With DFT (PBEsol), we obtain for randomly placed interstitial C atoms in NiAl (space group Pm-3m) (2.8 per 100 lattice sites, begun on the site that a DFT search chose) (remark: the interstitials may not be on their most stable site; many interstitials left their starting site) a density of 5.97 g/cm3 and a ΔV/V_0 vs. the defect-free crystal with equal site count (uncertainty ≥ 0.5 percentage points) of 2.8 %.
Calculations on tetragonal (P42/nmc) HfO2 with Y on 6.25% of the cation sites and compensating vacancies on 1.56% of the O sites (clamped to the polar phase's (001) plane at 0% biaxial strain, in its own lowest orientation, one quasi-random Hf30Y2O63 cell) with r2SCAN+rVV10 (remark: the tetragonal cell is distorted, and is tetragonal only on average) yield a density of 10.124 g/cm3 and an effective polar phonon wavenumber of 203 1/cm.
With r2SCAN+rVV10, we obtain for P42/nmc-phase HfO2 (tetragonal) (epitaxial constraint: polar phase (011), biaxial strain +3%, orientation chosen by lowest energy for this phase) (remark: the tetragonal cell is distorted, and is tetragonal only on average) a density of 10.256 g/cm3 and an effective polar phonon wavenumber of 271 1/cm.
Calculations on polar orthorhombic (Pca21) Hf0.5Zr0.5O2 with Ca on 3.12% of the cation sites and compensating vacancies on 1.56% of the O sites ((001) film at -3% biaxial strain, one quasi-random Zr16Hf15CaO63 cell) with r2SCAN+rVV10 yield a density of 8.315 g/cm3 and an effective polar phonon wavenumber of 326 1/cm.
Calculations on hydrogen atoms randomly occupying nitrogen lattice sites in hafnium(III) nitride (HfN) (space group Fm-3m) (6% of N sites, equivalent to 2.9 per 100 total lattice sites) with DFT (PBEsol) yield a density of 14.1 g/cm3 and a ΔV/V_0 vs. the defect-free crystal with equal site count (uncertainty ≥ 0.5 percentage points) of 0.0 %.
Calculations on amorphous Ta36Si14N50 with DFT (r2SCAN) (remark: not checked against measurements; a learned potential made the glass) yield a density of 10.23 g/cm³ and a rough bulk modulus of 190 GPa.
Calculations on polar orthorhombic (Pca21) ZrO2 with Al on 6.25% of the cation sites and compensating vacancies on 1.56% of the O sites ((111) film at +1% biaxial strain, one quasi-random Zr30Al2O63 cell) with r2SCAN+rVV10 yield a density of 5.815 g/cm3 and an effective polar phonon wavenumber of 276 1/cm.
Calculations on Ca-Si co-doped wurtzite AlN with 16.7% Ca and 16.7% Si on the cation sites ((0001) film, 0% epitaxial strain, one Al32Ca8Si8N48 SQS supercell) with r2SCAN+rVV10 yield a density of 3.237 g/cm3, an effective polar-mode frequency perpendicular to the c-axis of 593 1/cm and an ω_eff,∥ of the polar phonons (∥ c) of 526 1/cm.
Calculations on randomly placed C atoms on Si sites in CoSi (space group P213) (12.0 per 100 lattice sites, or 24% of the Si sites) with DFT (PBEsol) (remark: many defects may have changed form on relaxing; not fully relaxed) yield a density of 6.79 g/cm3 and a ΔV/V_0 vs. the defect-free crystal with equal site count (uncertainty ≥ 0.5 percentage points) of -3.6 %.
Calculations on solid Zr(C15H39N4Si3)(NHtBu) (C15H39N4Si3 has SMILES C[Si](C)(C)[N-]CCN(CC[N-][Si](C)(C)C)CC[N-][Si](C)(C)C) (molecular crystal, space group Cc, 2 formula units per primitive cell, an ordered model of a disordered crystal) with rev-vdW-DF2 yield a density of 1.242 g/cm3 and a unique-axis cell parameter of 20.418 angstrom.
With DFT (PBEsol), we obtain for randomly placed Al atoms on Ru sites in RuAl (space group Pm-3m) (6.1 per 100 lattice sites, or 12% of the Ru sites) a density of 7.36 g/cm3 and a ΔV/V_0 vs. the defect-free crystal with equal site count (uncertainty ≥ 0.5 percentage points) of 1.8 %.
Calculations on polar o-Hf0.5Zr0.5O2 with 6.25% of the cations replaced by Lu and 1.56% of the O sites left vacant as compensation ((111) film, +2% epitaxial strain, one Hf15Zr15Lu2O63 SQS supercell) with r2SCAN+rVV10 yield a density of 8.127 g/cm3 and an effective polar phonon wavenumber of 279 1/cm.
Calculations on Mg-W co-doped wurtzite GaN with 37.5% Mg and 12.5% W on the cation sites (fully relaxed, single Ga24Mg18W6N48 SQS) with r2SCAN+rVV10 yield a density of 5.502 g/cm3.
Calculations on the tetragonal P42/nmc phase of HfO2 with La (6.25% of cation sites) and Ce (3.12% of cation sites), charge-balanced by vacancies on 1.56% of the O sublattice (fully relaxed, single Hf29La2CeO63 SQS) with r2SCAN+rVV10 (remark: the tetragonal cell is distorted, and is tetragonal only on average) yield a density of 10.124 g/cm3 and an effective polar phonon wavenumber of 252 1/cm.
With r2SCAN+rVV10, we obtain for tetragonal (P42/nmc) ZrO2 with Ca on 3.12% of the cation sites and compensating vacancies on 1.56% of the O sites (clamped to the polar phase's (111) plane at -1% biaxial strain, in its own lowest orientation, one quasi-random Zr31CaO63 cell) a density of 5.999 g/cm3 and an effective polar phonon wavenumber of 211 1/cm.
With r2SCAN+rVV10, we obtain for polar orthorhombic (Pca21) HfO2 with Lu on 12.5% of the cation sites and Ta on 12.5% of the cation sites (stress-free, one quasi-random Hf24Lu4Ta4O64 cell) a density of 10.509 g/cm3 and an effective polar phonon wavenumber of 304 1/cm.